| crystal | space group | system | method | result |
|---|---|---|---|---|
| Rb2TaCl3F | Immm, orthorhombic | - | DFT (PBEsol) | density of states N(E) averaged over approximately EF ± 0.2 eV 0.570 states/eV per atom; isotropic shear modulus μ (Hill approximation) 14.26 GPa; isotropic Young's modulus in the Voigt–Reuss–Hill (VRH) scheme 37.86 GPa; ν (Hill average) 0.328; longitudinal acoustic velocity (polycrystalline average) 3.442 km/s; polycrystalline shear wave velocity 1.743 km/s |
| Pt3Rh | Pm-3m, cubic | P = 2 GPa | WC | density of states N(E) averaged over approximately EF ± 0.2 eV 1.817 states/eV per atom |
| AuSn2 | R-3m, rhombohedral | strained +1.5% in shear between [11-20] and [0001] | LDA+SOC | density of states N(E) averaged over approximately EF ± 0.2 eV 0.503 states/eV per atom; mean Fermi velocity ⟨vF⟩ 8.980 10⁵ m/s |
| ordered Ta0.5Nb0.5W0.5Mo0.5 | F-43m, cubic | - | MS2 | density of states N(E) averaged over approximately EF ± 0.2 eV 0.604 states/eV per atom; mean Fermi velocity ⟨vF⟩ 7.740 10⁵ m/s |